DFT results

crystal & method & remark & Gibbs adsorption energy within the harmonic approximation at 200 °C and 10 Pa [eV] & Gibbs adsorption energy within the harmonic approximation at 300 °C and 10 Pa [eV] & Gibbs adsorption energy within the harmonic approximation at 400 °C and 10 Pa [eV] \\
\hline
CuCl adsorbed on Al/Cu-terminated η2-CuAl(001) (axes b < c < a) & rev-vdW-DF2 & this method missed its lab check on binding energies & -2.32 & -2.08 & -1.84 \\